Computed values

Calculations on the (001) surface plane of Ta$_3$Mo$_8$ [C2/m] (slab thickness = 11.9 Å) with r2SCAN yield a surface energy of 3.44 J/m2.
With PET-OMat-S (machine-learned potential), we obtain for the (110) surface plane of RuPt$_2$Ni$_2$Al$_5$ [P4mm] (slab thickness = 4.2 Å) a surface energy of 1.47 J/m2.
With PBEsol+SOC, we obtain for the (100) surface of Fe2ZnAl [I-4m2] (3.6 Å film) (remark: doubtful: it includes the strain energy of another functional's geometry) a surface energy of 1.93 J/m2.
With r2SCAN, we obtain for the (110) surface plane of Cs$_2$Zn$_2$STe$_2$ [C2/m] (slab thickness = 8.2 Å) a surface energy of 0.20 J/m2.
With r2SCAN, we obtain for the (010) surface of VAu [P21/m] (8.2 Å film) a surface energy of 1.36 J/m2.
Calculations on the (001) surface plane of PtCu [I4$_1$/amd] (slab thickness = 20.9 Å) with r2SCAN yield a surface energy of 1.98 J/m2.
With PBEsol, we obtain for the (001) surface of ScTi5Co6 [Immm] (6.3 Å film) a surface energy of 2.27 J/m2.
With HSE06, we obtain for the (10-10) surface of SrZn2 [P63/mmc] (5.0 Å film) (remark: doubtful: it includes the strain energy of another functional's geometry) a surface energy of 0.46 J/m2.
Calculations on the (101) surface of BaMg2Bi2 [I4/mmm] (17.6 Å film) with PBEsol yield a surface energy of 0.53 J/m2.
With PET-OMat-S (machine-learned potential), we obtain for the (110) surface of Ti3ZnAl2 [P4/mmm] (7.9 Å film) a surface energy of 1.58 J/m2.
Calculations on the (110) surface plane of FeRhPd [P4/nmm] (slab thickness = 7.6 Å) with MACE-MPA-0 (machine-learned potential) yield a surface energy of 1.86 J/m2.
Calculations on the (100) surface plane of LaRuNAs [P4/nmm] (slab thickness = 6.1 Å) with HSE06 (remark: doubtful: it includes the strain energy of another functional's geometry) yield a surface energy of 1.49 J/m2.